DFT results

magnesium tin nitride [I-42d, no. 122] was studied in DFT (LDA), where its mean electron mass equals 0.14 electron masses.

CdPb2S3 [Immm] was studied in optPBE-vdW (remark: doubtful), where its mean electron mass equals 0.20 electron masses.

Li2ZnSi [F-43m, no. 216] was studied in SCAN, where its mean electron mass equals 0.40 electron masses.

Si2Se3O [C2] was studied in DFT-PBEsol, where its mean electron mass equals 0.57 electron masses.